- In2PAs (space group P-4m2), +4.5% shear strain between [001] and [100]: SevenNet-l3i5+D3(BJ) (machine-learned potential) energy relative to the unstrained cell 5.764 meV/atom, shear stress 1.526 GPa